Calculated properties

Compound	Functional	Remark	Result
C diffusing through the bulk of bcc Ta	DFT-PBEsol	the same calculation in r2SCAN missed its lab check	diffusion barrier of interstitial C 1.61 eV
C grain-boundary diffusion in the (112̄3)[11̄00] symmetric tilt GB of HCP Ru	RPBE	the same calculation in r2SCAN missed its lab check	Em of interstitial C along [11̄00] 0.40 eV; Em of interstitial C along [112̄2̄] 0.92 eV